First-principles data

monoclinic HfO2 (space group P21/c), Mg on Hf's site next to Y on Hf's site, charge 0, spin 1/2, about C1 symmetry, nucleus: Hf with 7 O at 2.05 to 2.29 Å, 2.29 Å from the atom with the most spin by DD-PBE0 on HSE06 geometries => Voronoi spin population of the atom -0.005 electrons
4H-carborundum, chlorine-arsenic pair (Cl_{C}–As_{Si}), 4H polytype, charge +1, spin 1/2, on the hexagonal site of C and the hexagonal site of Si, about Cs symmetry, nucleus: Si with 4 C at 1.88 to 1.90 Å, 2.65 Å from the atom with the most spin, mean of 2 alike by DFT-HSE06 => Voronoi spin population of the atom 0.052 electrons, net s-electron spin within the atom's projector augmented-wave sphere 0.003 electrons, net p-electron spin within the atom's projector augmented-wave sphere 0.002 electrons, atomic d spin population ρd (PAW sphere) 0.013 electrons
hafnon (hafnium(IV) silicate), vacancy-titanium pair (V_{O}–Ti_{Hf}), charge -1, spin 1/2, about Cs symmetry, nucleus: Si with 3 O at 1.68 to 1.69 Å, 3.37 Å from the atom with the most spin by DD-PBE0 on HSE06 geometries => Voronoi spin population of the atom -0.012 electrons
ordered Hf0.5Zr0.5O2 (space group Pc), cobalt atom occupying a hafnium lattice site (Co_{Hf}), polar orthorhombic phase, Hf and Zr in alternate (001) planes, charge -3, spin 1, about C1 symmetry, nucleus: Hf with 8 O at 2.03 to 2.88 Å, 4.7 Å from the atom with the most spin by r²SCAN on HSE06 geometries => Voronoi spin population of the atom 0.000 electrons
c-elemental silicon, interstitial calcium atom (Ca_{i}), charge 0, spin 1, about C3v symmetry, nucleus: Si with 4 Si at 2.36 Å, 7.07 Å from the atom with the most spin, mean of 6 alike by DD-PBE0 on HSE06 geometries (remark: probably depends on the cell's size) => Voronoi spin population of the atom 0.005 electrons
monoclinic zirconium(IV) oxide (space group P2_1/c), hydrogen-lanthanum pair (H_{i}–La_{Zr}), charge -1, spin 1/2, about C1 symmetry, nucleus: Zr with 7 O at 2.14 to 2.23 Å and 1 H at 2.37 Å, with the most spin by DFT-HSE06 (remark: this charge is never the stable one) => Voronoi spin population of the atom 0.383 electrons, net s-electron spin within the atom's projector augmented-wave sphere 0.029 electrons, atomic d spin population ρd (PAW sphere) 0.277 electrons, f-projected spin magnetization within the atom's PAW sphere 0.001 electrons